Crystal; Symmetry; Functional; Result
rhombohedral CuIr2Sn4; R-3m; r2SCAN meta-GGA; "main component Vzz of the EFG tensor at Ir -11.8 ×10²¹ V/m²; asymmetry parameter of the electric field gradient at Ir 0.00; absolute value of the nuclear quadrupole coupling constant of iridium 233 MHz; position of the highest-frequency peak in the iridium NQR spectrum 116 MHz"
La2HfPt4Ge3; P-4m2; r2SCAN meta-GGA; main component Vzz of the EFG tensor at Hf 13.1 ×10²¹ V/m²